DFT results

crystal, case, functional, remark, isotropic ³¹P hyperfine coupling a [MHz], axial ³¹P hyperfine coupling b (A∥ = a + 2b) [MHz]
3C-GaP, "complex of Zn substituting for Ga and a vacancy on the P sublattice (Zn_Ga–V_P), charge +1, spin 1/2, about C3v symmetry, nucleus: P with 4 Ga at 2.36 Å, 5.79 Å from the atom with the most spin, mean of 6 alike", PBEsol on HSE06 geometries, this charge is never the stable one; the isotropic part lacks core polarization; in a test radical the isotropic part was over 25% off the all-electron value, 18.5, 1.48